DFT results

β-Si3N4 (10-10) slab, initially bare and then modified by exchanging 2 N for 3 O (3.0 per nm²), recoil ejection of SiO3 from the surface, SiO3 with its shared ligands kicked outward normal to the surface, its Si bonded to 1 surface N atoms and its O atoms making 3 bonds to surface Si, Si 1.04 Å under the uppermost atom, 1.32 nm², 0 K / r2SCAN / mean Bader charge ⟨q_Si⟩ of its bonding partners before the recoil: 3.10 e